{"compound": "clean (-111) face of HfO₂ in the monoclinic phase", "system": "surface O atom (bonded to H and 2 Hf; 0.1 Å above the adsorbate-free surface's top heavy atom) beside reacted SiMe3(OH) (split into C3H9OSi (on Hf) and H (on O)), surface coverage 0.76 nm⁻²", "method": "HSE06 ΔSCF on r2SCAN+rVV10 geometries", "remark": "its lab check passed, but had no case like this; other products may be lower", "O 1s core ionization energy (relative to the vacuum level of the surface with no adsorbate, calibrated using one experimental peak) [eV]": 537.14, "E_B(O 1s) − E_B(substrate O 1s) [eV]": 1.66}